Mg3Zn2In (space group P4/mmm)
functional: DFT (PBEsol)
volume: 19.1 Å³ per atom

Cl6In2NaY (space group R3, #146)
functional: r2SCAN meta-GGA
energy of formation: -1.87 eV per atom